Relaxed structures from a DFT study of these cases:
- C on O's site with added H near the interface of amorphous SiO2 on amorphous InGaZnO4
- C on O's site near the interface of amorphous SiO2 on amorphous InGaZnO4

They can include metastable forms and reference structures, such as a clean host or a free molecule. Learned potentials proposed many of the starting structures, and made any amorphous part.

A periodic cell (CGa20HIn20O149Si35Zn20, charge +1), relaxed in r2SCAN:
246
Lattice="11 0 0 0 11 0 0 0 26.3236" pbc="T T T"
O 4.39 7.43 0.003
Si 9.533 10.171 0.137
O 7.866 10.166 0.288
O 10.186 0.596 0.502
Zn 9.099 2.128 0.466
Zn 0.592 5.822 0.504
O 6.894 2.014 0.55
O 2.017 2.697 0.594
O 4.716 3.779 0.595
O 1.612 7.562 0.591
Ga 6.412 0.253 0.738
In 5.483 5.877 1.025
O 9.703 6.103 0.956
O 6.8 7.508 1.105
O 10.148 9.055 1.149
O 2.95 10.775 1.143
O 9.03 3.471 1.838
In 1.5 1.137 1.889
Zn 3.021 3.871 1.912
In 8.765 7.61 1.898
Ga 0.821 8.657 2.05
O 1.064 4.877 2.225
O 5.839 10.869 2.419
O 4.162 5.474 2.649
Zn 4.291 9.583 2.606
Ga 10.555 3.865 2.743
Zn 7.655 2.702 2.877
O 2.512 8.581 2.941
O 0.681 10.45 2.962
O 5.81 2.979 3.133
O 0.254 2.225 3.172
O 2.987 2.296 3.185
O 10.759 7.592 3.231
O 8.126 8.736 3.505
O 6.925 5.654 3.592
Zn 3.519 7.063 3.728
Zn 7.389 10.481 3.706
O 8.349 1.177 3.833
Ga 5.418 4.621 3.828
In 4.903 1.314 3.948
Zn 0.677 6.007 3.929
O 5.027 8.252 4.133
Ga 2.02 10.049 4.226
O 3.727 10.625 4.185
Zn 6.746 7.518 4.346
O 10.091 4.755 4.357
In 10.353 0.831 4.453
Ga 2.299 2.339 4.929
O 2.208 6.434 4.999
In 9.754 8.317 4.966
O 6.258 0.125 5.213
O 1.387 0.77 5.283
In 8.167 5.095 5.311
O 4.609 4.896 5.452
O 6.953 3.431 5.622
Zn 4.984 9.595 5.644
O 9.566 10.246 5.603
O 1.551 3.827 5.722
O 8.136 7.126 5.696
O 1.373 9.191 5.678
O 3.989 2.116 5.75
In 7.685 1.474 6.145
O 9.825 2.105 6.09
Zn 10.644 3.872 6.142
Ga 2.88 5.084 6.2
O 10.91 7.077 6.302
Ga 1.653 7.661 6.647
Ga 5.345 3.663 6.754
O 3.723 10.365 6.995
In 1.518 10.757 7.18
O 9.184 4.917 7.262
O 5.6 8.357 7.278
Ga 4.189 1.109 7.434
O 2.959 6.565 7.422
O 5.821 1.941 7.509
Zn 9.459 10.179 7.559
O 3.604 4.018 7.665
Ga 9.751 6.699 7.686
O 6.249 4.997 7.837
O 7.51 10.689 7.83
Zn 5.021 6.538 7.861
Zn 10.199 1.935 8.131
O 8.931 8.323 8.082
Ga 7.151 8.858 8.074
O 2.516 1.409 8.229
O 8.285 2.265 8.224
O 10.863 0.16 8.314
O 1.779 8.844 8.318
Ga 7.659 4.002 8.589
Ga 2.347 3.195 8.726
O 0.445 3.385 8.724
In 3.879 9.394 8.885
Ga 6.723 1.053 9.039
O 10.992 6.369 9.03
O 4.871 0.321 9.352
O 4.345 7.45 9.587
Ga 10.589 4.725 9.704
In 2.278 6.269 9.666
O 6.556 2.973 9.88
O 6.993 8.551 9.938
O 8.707 4.792 9.96
Zn 0.946 9.267 10.075
O 3.248 2.935 10.415
O 7.601 0.405 10.579
O 2.773 9.954 10.715
In 3.325 0.891 10.917
Zn 5.067 3.631 10.913
Ga 5.629 7.777 10.854
O 10.466 10.149 10.914
In 8.49 9.542 11.01
O 1.514 7.762 11.242
O 0.28 4.732 11.436
O 9.783 2.219 11.461
In 7.753 2.279 11.481
Ga 8.055 5.622 11.522
H 4.2 5.969 11.531
Zn 1.886 3.655 11.638
O 6.234 6.167 11.569
O 9.076 7.085 11.848
Ga 10.756 0.724 11.864
C 5.031 5.343 11.881
O 1.404 1.581 11.96
O 4.901 8.683 12.226
O 5.835 2.236 12.334
In 0.295 6.692 12.507
O 7.982 4.157 12.648
Zn 10.134 3.707 12.732
In 2.842 8.736 12.783
O 7.776 9.435 12.963
O 3.706 0.923 13.057
O 4.885 5.251 13.293
O 2.482 6.59 13.395
O 2.57 3.925 13.461
O 10.085 10.964 13.489
Si 5.191 1.352 13.565
Zn 8.688 7.84 13.671
Ga 5.91 9.143 13.722
O 6.1 0.031 13.801
O 10.3 5.401 13.801
O 10.596 8.28 13.795
O 1.53 10.082 13.78
Zn 8.081 0.126 13.997
Si 3.312 5.306 13.959
In 1.987 1.84 14.052
O 10.922 2.598 14.181
Si 0.005 9.789 14.219
In 6.667 3.698 14.323
O 8.275 2.043 14.386
O 6.843 7.684 14.528
O 4.209 9.077 14.653
O 5.214 2.352 14.809
Si 9.654 2.477 15.182
Si 9.941 5.402 15.366
O 3.586 5.416 15.542
O 6.594 5.195 15.625
O 8.848 6.593 15.618
O 9.276 3.966 15.743
Si 7.192 6.65 15.746
O 10.554 9.949 15.79
O 2.263 1.903 16.02
O 0.296 5.629 16.178
Si 4.195 9.581 16.201
O 10.001 1.468 16.38
O 5.537 10.484 16.358
O 8.083 10.742 16.455
O 2.883 10.415 16.606
Si 9.697 10.923 16.751
O 4.592 3.615 17.148
Si 3.771 4.983 17.093
Si 2.608 0.907 17.217
O 6.796 7.313 17.153
O 4.369 8.372 17.239
Si 6.689 0.093 17.285
O 6.461 1.684 17.494
O 2.279 4.858 17.734
Si 0.793 5.49 17.7
O 4.627 5.997 18.031
Si 5.412 7.4 17.989
O 3.921 1.315 18.097
Si 5.107 2.411 18.066
O 1.392 0.855 18.276
O 0.787 7.011 18.265
O 10.047 10.695 18.299
O 10.738 4.572 18.519
O 6.727 10.389 18.732
Si 0.044 0.697 19.124
O 10.23 2.082 19.304
O 5.903 7.98 19.43
O 5.466 2.994 19.54
O 2.793 8.148 19.597
Si 1.347 7.429 19.709
Si 10.461 3.599 19.782
Si 6.085 9.53 19.934
O 4.57 9.963 20.332
O 3.232 3.983 20.511
O 1.523 6.069 20.545
O 0.362 8.452 20.481
O 0.393 0.084 20.566
O 9.174 4.125 20.64
O 0.754 3.587 20.739
Si 4.808 3.808 20.762
O 5.389 5.318 20.934
Si 3.522 8.859 20.863
Si 1.899 4.627 21.131
O 6.959 9.757 21.257
Si 0.8 9.75 21.365
O 2.384 9.645 21.695
O 4.197 7.677 21.758
O 5.025 2.989 22.139
Si 5.168 6.428 22.094
Si 8.889 4.025 22.231
O 6.633 6.995 22.407
O 7.606 3.105 22.544
O 2.038 4.871 22.72
O 0.07 9.764 22.785
Si 7.004 10.387 22.762
O 6.264 0.823 22.873
O 10.246 3.479 22.91
O 9.065 8.087 22.877
Si 6.228 2.419 23.049
O 8.668 5.467 22.974
O 8.587 10.686 23.025
Si 8 6.935 23.23
O 4.517 5.656 23.393
Si 9.628 9.518 23.416
O 6.436 9.333 23.819
Si 3.041 5.212 23.927
Si 10.677 3.489 24.463
O 0.867 2.403 24.61
O 5.916 2.803 24.599
O 3.084 3.828 24.787
O 2.5 6.5 24.78
O 7.735 6.942 24.839
O 9.835 9.542 25.01
O 3.1 1.051 25.141
O 0.007 4.949 25.13
O 9.245 3.171 25.216
Si 2.32 2.493 25.332
O 2.885 9.269 25.281
In 6.371 8.514 25.65
In 8.795 5.256 25.675
Si 2.845 7.714 25.822
Si 3.478 10.66 25.933
O 5.117 10.44 26.022
Si 6.043 3.265 26.142
O 6.918 4.64 26.303

A periodic cell (CGa20HIn20O149Si35Zn20, charge +5), relaxed in r2SCAN:
246
Lattice="11 0 0 0 11 0 0 0 26.3236" pbc="T T T"
Si 9.38 10.032 0.146
O 7.723 9.975 0.291
O 4.695 10.148 0.276
O 6.725 1.773 0.358
Zn 0.531 5.627 0.439
Zn 8.762 2.062 0.485
O 9.945 0.501 0.582
O 4.636 3.6 0.617
O 1.625 7.314 0.569
O 1.979 2.333 0.66
Ga 6.271 0.063 0.789
O 1.964 10.223 0.768
O 9.624 5.872 0.894
In 5.483 5.666 1.002
O 6.675 7.403 1.206
O 10.109 8.972 1.156
In 0.852 0.767 1.577
In 8.736 7.471 1.689
Zn 2.911 3.604 1.898
Ga 0.975 8.568 1.896
O 9.089 3.1 2.077
O 1.07 4.627 2.134
O 4.218 5.429 2.64
Zn 4.565 9.408 2.604
O 6.146 10.668 2.564
Ga 10.704 3.522 2.785
O 2.731 8.485 2.814
O 10.973 7.403 3.131
O 0.636 10.199 3.127
O 5.984 2.634 3.157
O 0.525 1.948 3.271
Zn 7.84 2.375 3.301
O 3.616 10.981 3.42
O 8.165 8.403 3.481
O 6.869 5.246 3.569
O 3.394 3.097 3.738
Ga 5.182 4.215 3.718
Zn 3.595 6.964 3.686
Zn 0.838 5.791 3.761
Zn 7.616 10.215 3.778
Zn 6.705 7.117 4.024
Ga 2.255 9.969 4.027
O 8.653 0.812 4.143
In 5.208 1.02 4.127
O 5.115 8.162 4.268
O 10.366 4.403 4.439
In 10.693 0.543 4.688
In 9.777 8.034 4.771
O 2.358 6.086 5.002
Ga 2.652 2.222 5.144
In 8.348 4.715 5.059
O 1.766 0.629 5.426
O 6.47 10.792 5.388
O 4.921 4.714 5.536
O 7.3 2.969 5.574
O 8.11 6.719 5.626
O 2.256 9.014 5.57
O 10.002 9.815 5.774
Zn 5.352 9.216 5.919
O 4.381 1.865 5.981
O 10.964 6.867 6.072
In 8.03 1.069 6.334
Zn 10.837 3.558 6.263
Ga 3.227 4.918 6.293
Ga 1.711 7.448 6.287
O 10.118 1.742 6.389
O 1.875 3.502 6.401
Ga 5.705 3.353 6.65
Zn 6.747 6.408 7.013
O 9.348 4.631 7.163
In 2.167 10.445 7.189
O 4.223 10.072 7.282
O 3.046 6.533 7.416
O 6.24 8.171 7.388
H 3.868 7.044 7.467
Ga 9.986 6.33 7.567
Zn 10.469 9.392 7.604
Ga 4.729 0.786 7.657
O 6.244 1.833 7.739
O 6.607 4.684 7.751
O 3.971 3.988 7.88
O 1.33 8.467 7.946
O 7.999 10.751 8.132
O 9.233 7.946 8.153
Ga 7.661 8.956 8.245
O 3.008 1.261 8.403
Zn 10.48 1.525 8.421
O 0.487 10.874 8.354
Ga 2.438 3.054 8.457
O 8.71 2.263 8.727
Ga 8.034 3.984 8.725
O 0.35 5.801 8.725
O 0.659 3.073 9.084
Ga 7.208 1.172 9.337
In 1.704 7.126 9.474
O 5.389 0.234 9.574
Zn 5.093 4.191 9.588
O 8.882 5.332 9.812
O 5.669 6.198 9.907
C 4.652 6.946 9.941
Ga 10.704 4.479 9.959
In 5.019 9.19 10.014
O 6.764 3.285 10.122
O 7.306 8.636 10.088
Zn 1.018 10.09 10.14
O 3.526 6.384 10.186
O 3.42 3.201 10.303
In 3.574 1.102 10.55
Ga 8.126 6.899 10.643
O 2.99 10.085 10.579
O 10.454 0.052 10.718
O 7.687 0.768 11.116
O 1.313 8.348 11.119
O 0.738 5.204 11.342
In 8.729 9.961 11.372
O 9.85 3.081 11.509
O 9.473 7.889 11.462
Zn 2.272 3.84 11.664
Ga 10.717 1.423 11.923
In 7.72 2.732 11.934
O 1.519 1.932 12.109
O 7.321 6.47 12.252
O 4.972 8.592 12.251
O 4.092 0.53 12.459
In 0.297 7.156 12.458
In 2.864 9.308 12.698
Ga 5.657 6.882 12.793
O 5.801 2.74 12.903
Zn 10.954 4.175 12.924
O 4.409 5.583 13.138
O 9.924 0.161 13.245
O 7.667 9.507 13.252
Si 5.024 1.393 13.439
Zn 8.6 7.786 13.445
O 2.14 4.448 13.528
O 2.253 7.198 13.463
O 10.155 5.8 13.64
O 10.509 8.584 13.805
Ga 5.811 9.477 13.794
O 1.408 10.518 13.771
Si 2.942 5.811 13.909
O 8.292 2.248 14.004
O 6.07 0.332 14.059
Zn 8.029 0.302 14.149
Si 10.861 10.111 14.144
In 1.872 1.738 14.223
O 10.881 2.696 14.154
O 4.009 2.136 14.503
O 6.138 7.652 14.485
In 5.059 3.944 14.625
O 4.03 9.493 14.564
Si 9.49 2.722 15.016
O 6.543 5.133 15.129
Si 9.71 5.695 15.209
O 8.496 6.823 15.314
O 9.153 4.223 15.498
O 3.451 5.651 15.477
Si 6.857 6.623 15.566
O 10.405 10.371 15.677
O 1.746 1.928 16.201
O 10.957 5.963 16.163
Si 3.996 9.695 16.201
O 9.616 1.777 16.308
O 7.907 10.896 16.448
O 5.417 10.415 16.478
Si 9.509 0.216 16.724
O 2.738 10.546 16.694
O 4.416 3.781 16.853
O 6.476 7.077 17.04
O 4.103 8.297 16.981
Si 3.46 5.134 17.052
Si 6.522 0.208 17.318
O 6.198 1.81 17.266
Si 2.35 1.001 17.351
O 1.955 4.854 17.513
Si 0.497 5.588 17.649
Si 4.924 2.592 17.926
Si 5.133 7.439 17.896
O 3.706 1.571 18.053
O 4.278 6.063 18.076
O 9.897 10.859 18.221
O 0.684 7.026 18.335
O 10.466 4.635 18.441
O 1.291 0.854 18.542
O 6.572 10.665 18.834
Si 10.838 0.755 19.218
O 5.723 8.168 19.207
O 10.016 2.145 19.296
O 5.359 3.288 19.299
O 2.687 8.146 19.65
Si 10.278 3.668 19.741
Si 1.24 7.428 19.787
Si 5.906 9.641 19.923
O 4.388 10.034 20.328
O 3.125 4.034 20.391
O 0.226 8.459 20.497
O 0.639 3.607 20.585
Si 4.709 3.927 20.644
O 0.043 0.078 20.65
O 9.071 4.207 20.695
O 1.419 6.093 20.664
O 5.241 5.442 20.871
Si 3.374 8.914 20.912
Si 1.786 4.588 21.091
O 6.73 9.652 21.301
Si 0.609 9.762 21.393
O 2.205 9.715 21.687
O 4.103 7.757 21.817
O 4.996 3.001 21.933
Si 4.998 6.439 22.127
Si 8.812 3.943 22.27
O 7.532 3.015 22.523
O 6.472 6.921 22.554
O 1.918 4.584 22.696
O 6.087 0.79 22.79
O 10.901 9.708 22.821
Si 6.781 10.328 22.802
Si 6.1 2.386 22.943
O 10.165 3.334 22.91
O 8.912 7.991 22.918
O 8.554 5.346 23.128
O 8.372 10.571 23.074
O 4.332 5.524 23.322
Si 7.871 6.838 23.306
Si 9.459 9.44 23.43
Si 2.921 4.932 23.898
O 6.137 9.416 23.963
O 5.73 2.795 24.482
Si 10.596 3.256 24.468
O 0.755 2.142 24.684
O 2.985 3.545 24.776
O 2.355 6.169 24.798
O 7.631 6.871 24.926
O 9.719 9.466 25.021
O 10.937 4.716 25.119
O 2.912 8.92 25.113
O 3.014 0.759 25.178
O 9.151 2.967 25.212
Si 2.239 2.213 25.36
In 8.726 5.082 25.551
Si 2.817 7.406 25.741
In 6.177 8.329 25.659
Si 3.135 10.314 25.946
Si 5.91 3.098 26.058
O 4.38 7.112 26.187
O 6.878 4.415 26.285

A periodic cell (CGa20HIn20O149Si35Zn20, charge +5), relaxed in r2SCAN:
246
Lattice="11 0 0 0 11 0 0 0 26.3236" pbc="T T T"
Si 9.336 10.023 0.129
O 6.703 1.794 0.293
O 7.676 9.971 0.264
O 4.622 10.169 0.316
Zn 0.532 5.622 0.438
O 9.883 0.505 0.546
Zn 8.729 2.09 0.468
O 4.605 3.617 0.562
O 1.589 7.334 0.55
Ga 6.237 0.09 0.713
O 1.954 2.349 0.655
O 1.92 10.27 0.772
In 5.431 5.679 0.946
O 9.63 5.891 0.9
O 6.677 7.385 1.179
O 10.066 8.986 1.159
In 0.764 0.811 1.548
In 8.732 7.452 1.76
Zn 2.947 3.581 1.922
Ga 0.922 8.592 1.872
O 9.107 3.155 2.026
O 1.103 4.654 2.146
Zn 4.553 9.398 2.485
O 6.072 10.798 2.497
O 4.246 5.384 2.65
Ga 10.703 3.576 2.78
O 2.671 8.507 2.777
O 6.063 2.82 3.051
O 10.905 7.438 3.133
O 0.618 10.241 3.117
O 0.473 1.975 3.248
Zn 7.896 2.454 3.31
O 8.162 8.498 3.498
O 3.415 2.718 3.627
O 7.019 5.386 3.615
Zn 3.547 6.956 3.631
Ga 5.411 4.399 3.733
Zn 7.544 10.315 3.716
Zn 0.81 5.843 3.765
O 3.85 10.64 3.922
In 5.12 1.26 3.965
Ga 2.187 9.931 4.042
O 8.657 0.862 4.1
Zn 6.747 7.234 4.129
O 5.089 8.132 4.117
O 10.367 4.458 4.441
In 10.678 0.603 4.699
In 9.77 8.122 4.808
O 2.351 6.104 4.95
Ga 2.649 2.217 5.199
In 8.389 4.794 5.184
O 6.411 10.955 5.267
O 1.735 0.63 5.436
Zn 4.935 9.612 5.374
O 7.267 3.046 5.536
O 4.886 4.725 5.513
O 2.169 9.003 5.602
O 8.05 6.82 5.722
O 9.977 9.898 5.798
O 4.384 1.888 6.001
O 10.945 6.961 6.122
In 7.974 1.118 6.272
Zn 10.869 3.622 6.28
Ga 1.737 7.415 6.342
O 10.06 1.837 6.352
O 1.895 3.521 6.383
Ga 3.212 5.008 6.358
Ga 5.654 3.365 6.663
Zn 6.631 6.438 7.021
O 9.383 4.706 7.186
O 4.288 10.041 7.175
In 2.172 10.452 7.204
O 6.259 8.269 7.441
O 2.875 6.467 7.454
H 5.404 8.772 7.474
Ga 4.771 0.764 7.645
Ga 9.999 6.411 7.629
Zn 10.484 9.457 7.617
O 6.268 1.849 7.726
O 6.605 4.704 7.731
O 4.013 3.959 7.883
O 1.353 8.586 8.092
O 8.004 10.829 8.098
O 9.212 8.025 8.162
Zn 10.458 1.586 8.349
Ga 7.705 9.063 8.333
O 0.476 10.968 8.335
O 3.033 1.226 8.384
Ga 2.463 3.033 8.446
O 8.717 2.317 8.771
Ga 7.99 4.007 8.772
O 0.307 5.925 8.838
O 0.662 3.125 9.004
Ga 7.219 1.192 9.336
In 1.987 7.018 9.339
O 5.385 0.225 9.542
Zn 5.057 4.194 9.62
Ga 10.716 4.51 9.918
O 8.866 5.296 9.863
O 6.029 6.305 9.888
C 4.942 6.971 9.936
Zn 1.048 9.867 10.029
O 6.726 3.281 10.145
O 3.881 6.265 10.079
O 7.326 8.736 10.149
In 5.083 9.24 10.247
O 3.376 3.172 10.294
In 3.513 1.067 10.561
O 3.01 10.032 10.629
Ga 8.039 6.857 10.671
O 10.54 10.841 10.768
O 7.714 0.731 11.1
O 1.468 8.143 11.059
O 0.72 5.076 11.381
O 9.454 7.812 11.442
In 8.758 9.911 11.422
O 9.858 2.938 11.525
Zn 2.244 3.76 11.702
Ga 10.759 1.295 11.877
In 7.747 2.676 11.943
O 1.553 1.833 12.099
O 7.325 6.47 12.336
O 4.979 8.552 12.345
O 4.231 0.491 12.396
In 0.295 7.067 12.362
In 2.832 9.195 12.74
O 5.856 2.725 12.941
Zn 10.861 4.086 12.898
Ga 5.669 6.846 12.914
O 4.414 5.548 13.173
O 9.948 0.131 13.263
O 7.681 9.473 13.299
Si 5.071 1.366 13.434
O 2.229 7.126 13.488
Zn 8.633 7.739 13.458
O 2.182 4.364 13.561
O 10.146 5.75 13.629
O 10.547 8.535 13.735
O 1.428 10.468 13.797
Si 2.935 5.75 13.937
Ga 5.824 9.463 13.877
O 8.326 2.21 14.031
O 6.095 0.317 14.115
Si 10.877 10.053 14.138
Zn 8.057 0.273 14.175
In 1.879 1.716 14.24
O 10.922 2.682 14.2
O 4.014 2.094 14.467
In 5.069 3.907 14.64
O 6.148 7.645 14.579
O 4.023 9.471 14.602
Si 9.523 2.679 15.043
O 6.54 5.119 15.151
Si 9.732 5.647 15.205
O 8.525 6.781 15.343
O 9.172 4.18 15.527
O 3.449 5.628 15.505
Si 6.891 6.591 15.621
O 10.383 10.276 15.669
O 10.998 5.919 16.137
O 1.779 1.868 16.223
Si 4.005 9.65 16.24
O 9.657 1.71 16.318
O 5.426 10.378 16.506
O 7.919 10.855 16.479
Si 9.528 0.15 16.729
O 2.748 10.482 16.768
O 4.415 3.739 16.851
O 4.141 8.244 17
Si 3.471 5.103 17.07
O 6.524 7.022 17.107
Si 6.534 0.177 17.339
O 6.214 1.779 17.282
Si 2.371 0.955 17.387
O 1.968 4.836 17.546
Si 0.507 5.568 17.639
Si 4.937 2.563 17.932
Si 5.162 7.391 17.929
O 3.73 1.533 18.08
O 4.304 6.014 18.099
O 9.937 10.808 18.224
O 0.662 7.016 18.315
O 10.467 4.615 18.42
O 1.314 0.837 18.583
O 6.578 10.637 18.858
Si 10.846 0.735 19.222
O 5.725 8.136 19.244
O 10.016 2.121 19.273
O 5.362 3.291 19.291
O 2.664 8.133 19.64
Si 10.279 3.645 19.716
Si 1.211 7.423 19.77
Si 5.897 9.619 19.939
O 4.373 10.015 20.32
O 3.12 4.058 20.374
O 0.205 8.459 20.484
O 0.638 3.586 20.567
Si 4.701 3.934 20.627
O 1.376 6.085 20.645
O 0.022 0.077 20.668
O 9.069 4.186 20.663
O 5.249 5.441 20.873
Si 3.352 8.901 20.901
Si 1.769 4.588 21.071
O 6.705 9.638 21.327
Si 0.591 9.753 21.393
O 2.188 9.704 21.68
O 4.075 7.745 21.811
O 4.974 2.994 21.907
Si 4.982 6.437 22.124
Si 8.802 3.937 22.238
O 7.52 3.008 22.486
O 6.444 6.939 22.567
O 1.899 4.596 22.677
O 6.071 0.796 22.788
O 10.888 9.695 22.825
Si 6.761 10.334 22.814
Si 6.085 2.394 22.914
O 10.153 3.337 22.893
O 8.893 7.992 22.883
O 8.539 5.344 23.076
O 8.353 10.569 23.086
O 4.316 5.521 23.317
Si 7.866 6.828 23.273
Si 9.44 9.431 23.421
Si 2.895 4.944 23.882
O 6.1 9.452 23.993
O 5.707 2.832 24.44
Si 10.569 3.27 24.454
O 0.72 2.149 24.687
O 2.946 3.559 24.761
O 2.338 6.189 24.781
O 7.647 6.864 24.897
O 9.685 9.433 25.017
O 10.92 4.726 25.112
O 2.858 8.948 25.106
O 2.986 0.78 25.165
O 9.12 2.992 25.19
Si 2.207 2.232 25.355
In 8.722 5.101 25.566
In 6.216 8.311 25.643
Si 2.781 7.431 25.724
Si 3.082 10.339 25.939
Si 5.888 3.124 26.014
O 4.347 7.154 26.182
O 6.854 4.439 26.261

A periodic cell (CGa20HIn20O149Si35Zn20, charge +5), relaxed in r2SCAN:
246
Lattice="11 0 0 0 11 0 0 0 26.3236" pbc="T T T"
Si 9.382 10.067 0.131
O 7.724 10.005 0.284
O 4.697 10.181 0.291
O 6.736 1.81 0.378
Zn 0.581 5.664 0.423
Zn 8.765 2.108 0.531
O 9.94 0.537 0.573
O 4.644 3.646 0.602
O 1.673 7.351 0.561
O 2.014 2.362 0.665
Ga 6.278 0.098 0.775
O 1.955 10.254 0.757
O 9.676 5.905 0.891
In 5.518 5.7 0.982
O 10.131 9.012 1.13
O 6.752 7.409 1.201
In 0.847 0.823 1.564
In 8.808 7.49 1.739
Zn 2.943 3.646 1.897
Ga 1.007 8.633 1.861
O 9.101 3.2 2.078
O 1.126 4.707 2.135
O 4.294 5.514 2.646
Zn 4.567 9.484 2.596
O 6.145 10.741 2.556
Ga 10.717 3.644 2.771
O 2.741 8.555 2.824
O 6.011 2.766 3.129
O 10.982 7.477 3.101
O 0.636 10.278 3.127
O 0.518 2.046 3.225
O 3.619 0.047 3.414
Zn 7.866 2.539 3.357
O 8.203 8.486 3.499
O 3.454 3.147 3.721
O 6.941 5.342 3.679
Zn 3.642 7.037 3.682
Ga 5.234 4.333 3.764
Zn 0.9 5.896 3.774
Zn 7.618 10.302 3.757
Ga 2.256 10.041 4.019
O 8.651 0.9 4.116
In 5.195 1.148 4.052
Zn 6.759 7.208 4.079
O 5.154 8.249 4.266
O 10.404 4.533 4.427
In 10.706 0.684 4.66
In 9.851 8.189 4.76
O 2.426 6.21 4.992
Ga 2.689 2.372 5.165
In 8.404 4.842 5.198
O 1.771 0.792 5.418
O 6.44 10.902 5.362
O 7.329 3.061 5.527
O 4.924 4.817 5.582
O 2.231 9.164 5.605
O 8.149 6.865 5.752
O 10.006 9.977 5.761
Zn 5.373 9.309 5.887
O 4.42 1.961 5.958
O 0.049 7.062 6.06
Zn 10.928 3.699 6.234
In 8.031 1.151 6.273
O 10.097 1.908 6.338
Ga 1.821 7.556 6.336
O 1.946 3.632 6.433
Ga 3.269 5.135 6.427
Ga 5.755 3.467 6.654
Zn 6.696 6.543 7.095
O 9.505 4.756 7.171
In 2.115 10.628 7.179
O 4.219 10.144 7.3
Ga 10.033 6.495 7.494
O 2.899 6.607 7.517
O 6.235 8.349 7.47
Ga 4.758 0.917 7.571
Zn 10.468 9.592 7.596
O 6.307 1.918 7.701
O 6.747 4.756 7.684
O 4.053 4.063 7.945
O 9.322 8.088 8.141
O 1.356 8.74 8.071
O 8.034 10.803 8.087
O 3.027 1.356 8.321
Zn 10.458 1.737 8.334
Ga 7.747 9.011 8.289
O 0.436 0.107 8.353
Ga 2.471 3.148 8.433
O 8.689 2.33 8.796
O 0.289 6.118 8.831
Ga 7.942 4.003 8.874
O 0.667 3.249 9.009
Ga 7.235 1.117 9.279
In 4.766 9.223 9.264
O 5.389 0.273 9.441
In 1.91 7.226 9.383
O 5.717 6.308 9.63
Zn 5.019 4.242 9.699
Ga 10.753 4.675 9.815
C 4.7 7.021 9.788
O 8.889 5.307 9.893
Zn 0.982 10.011 10.008
O 7.454 8.55 10.105
O 6.687 3.361 10.204
O 3.353 3.18 10.321
O 3.658 6.467 10.305
O 2.963 10.088 10.336
In 3.606 1.078 10.458
Ga 8.162 6.874 10.654
O 10.412 10.776 10.809
O 7.613 0.649 11.063
O 1.386 8.296 11.189
O 0.621 5.06 11.409
In 8.643 9.843 11.429
O 9.669 2.807 11.619
Zn 2.098 3.688 11.665
O 9.358 7.706 11.779
Ga 10.632 1.222 11.936
In 7.609 2.541 11.972
O 6.955 6.148 11.998
O 1.38 1.849 12.113
O 4.882 8.499 12.246
O 3.974 0.447 12.399
In 0.326 7.042 12.484
In 2.859 9.37 12.561
H 7.436 5.666 12.688
Zn 10.658 4.011 12.833
Ga 5.368 6.812 12.788
O 5.694 2.612 12.866
O 4.312 5.383 13.141
O 7.653 9.432 13.337
O 9.894 0.077 13.351
Si 4.923 1.265 13.412
O 2.162 6.933 13.53
O 2.125 4.155 13.602
O 10.063 5.68 13.662
Ga 5.754 9.361 13.745
Zn 8.825 7.989 13.794
O 1.446 10.547 13.774
Si 2.855 5.565 13.948
O 10.683 8.538 13.914
O 6.008 0.214 13.962
O 8.174 2.168 14.132
In 1.79 1.857 14.242
Si 10.943 10.101 14.211
Zn 7.967 0.228 14.259
O 10.781 2.705 14.258
O 6.12 7.517 14.402
O 3.976 1.991 14.537
O 3.992 9.403 14.538
In 5.037 3.795 14.65
O 6.579 5.029 14.883
Si 9.398 2.66 15.109
Si 9.678 5.576 15.24
O 8.472 6.748 15.34
O 3.454 5.468 15.494
Si 6.819 6.486 15.484
O 9.043 4.159 15.612
O 10.476 10.334 15.752
O 1.74 1.877 16.237
O 10.945 5.852 16.161
Si 3.984 9.611 16.168
O 9.576 1.717 16.399
O 5.427 10.316 16.434
O 7.923 10.794 16.423
O 2.746 10.469 16.695
Si 9.52 0.147 16.769
O 4.446 3.682 16.887
O 4.104 8.207 16.945
O 6.386 6.845 16.965
Si 3.443 5.007 17.082
Si 6.524 0.102 17.291
O 6.196 1.703 17.267
Si 2.343 0.916 17.354
O 1.934 4.737 17.529
Si 0.489 5.5 17.654
Si 5.103 7.326 17.865
Si 4.932 2.478 17.955
O 3.698 1.478 18.077
O 4.217 5.978 18.099
O 0.684 6.954 18.304
O 9.853 10.786 18.278
O 1.276 0.734 18.536
O 10.455 4.57 18.463
O 6.603 10.555 18.798
O 5.757 8.069 19.141
Si 10.835 0.68 19.243
O 10.036 2.08 19.324
O 5.37 3.179 19.324
O 2.691 8.082 19.606
Si 10.289 3.604 19.766
Si 1.242 7.371 19.753
Si 5.925 9.539 19.882
O 4.404 9.945 20.256
O 3.14 3.984 20.397
O 0.241 8.409 20.471
O 0.654 3.555 20.606
O 1.423 6.039 20.631
O 0.055 0.021 20.681
Si 4.722 3.858 20.653
O 9.079 4.147 20.71
O 5.276 5.369 20.86
Si 3.389 8.843 20.866
Si 1.8 4.548 21.091
O 6.727 9.583 21.271
Si 0.635 9.694 21.391
O 2.236 9.648 21.657
O 4.13 7.692 21.764
O 4.997 2.949 21.953
Si 5.034 6.386 22.101
Si 8.823 3.907 22.29
O 7.54 2.984 22.547
O 6.504 6.885 22.516
O 1.938 4.594 22.694
O 6.116 0.748 22.774
O 10.95 9.623 22.829
Si 6.816 10.287 22.76
O 10.179 3.307 22.93
O 8.938 7.959 22.91
Si 6.112 2.343 22.956
O 8.414 10.538 22.977
O 8.574 5.319 23.127
O 4.366 5.499 23.311
Si 7.891 6.81 23.291
Si 9.482 9.414 23.405
Si 2.946 4.94 23.893
O 6.202 9.382 23.942
O 5.733 2.753 24.492
Si 10.615 3.264 24.489
O 0.772 2.149 24.707
O 3.003 3.558 24.771
O 2.403 6.191 24.791
O 7.647 6.856 24.908
O 9.695 9.501 25.001
O 10.971 4.731 25.117
O 2.936 8.95 25.105
O 3.033 0.781 25.178
O 9.176 2.991 25.244
Si 2.261 2.233 25.366
In 8.757 5.102 25.571
Si 2.862 7.434 25.73
In 6.253 8.344 25.666
Si 3.145 10.338 25.947
Si 5.917 3.119 26.056
O 4.427 7.153 26.175
O 6.891 4.434 26.26
